{"compound": "aqueous ligand exchange [Sc(H₂O)₇]³⁺ + C₃H₂O₄²⁻ → [Sc(C₃H₂O₄)(H₂O)₄]⁺ + 3 H₂O", "system": "ligand, in any protonation state: malonate", "method": "ωB97M-V/SMD//B3LYP-D4 with no outer waters", "remark": "this method missed its lab check; the method's mean absolute error on like measurements is 8.1 log units", "base-10 logarithm of the binding constant K at 25 °C": 22.3, "standard Gibbs free energy of reaction at 25 °C [kJ mol⁻¹]": -127.3}
{"compound": "underdense amorphous InGaZnO₄ of density 5.24 g/cm³", "system": "O atom (bonded to 1 In, 1 Ga and 2 Zn; to 2 In and 2 Zn without the defect; 2.26 Å from the defect) at an O vacancy (charge +2; the missing O was bonded to 2 Ga and 1 Zn; nearest metals Zn at 2.3 Å, Ga at 2.5 Å, Ga at 2.7 Å, In at 3.3 Å and Ga at 3.8 Å)", "method": "LAK on r2SCAN geometries", "remark": "such values missed their lab check; a learned potential made the glass; includes a lasting rearrangement of the glass", "C_Q(¹⁷O) [MHz]": 2.02}
{"compound": "wurtzite-type ZnO with magnesium substituted on 58.3% of the cation sites", "system": "fully relaxed, single Mg₂₈Zn₂₀O₄₈ SQS", "method": "r2SCAN", "remark": "not checked against measurements", "static relative permittivity ε_r normal to c at constant strain": 6.49, "low-frequency dielectric constant for E ∥ c, clamped cell": 7.60}
{"compound": "bare Ru(0001)", "system": "MoO2Cl2 adsorbed on a full inhibitor layer of acetylacetone (enol) (bound by Hacac → C5H7O2* + ½ H2; 2.5 per nm²), less one molecule per cell,, 1.57 nm² cell, gas at 10 Pa", "method": "transition-state theory on rev-vdW-DF2//r2SCAN+rVV10", "remark": "not checked against measurements; with estimated vibrations", "log10 of the equilibrium fractional coverage of the molecular (non-dissociated) precursor state at 400 °C, ignoring its reactions": 0.0}